Computed values

| Crystal | Space group | System | Method | Remark | Result |
|---|---|---|---|---|---|
| NbRu5Al4 | P4/mmm | - | DFT-r2SCAN | - | electrical resistivity at 300 K 13.5 micro-ohm cm |
| AgCdInS3 | Cm | - | HISS+SOC | doubtful | hole effective mass m_h* harmonically averaged over directions 0.521 m_e |
| Hf4Fe | I4/m | at 6 GPa | DFT-r2SCAN | - | atomic volume 18.7 Å^3/atom |
| ordered PbZr0.5Ti0.5O3 | #6 | - | DFT (LDA) | doubtful: it includes the strain energy of another functional's geometry | E_form -2.62 eV per atom |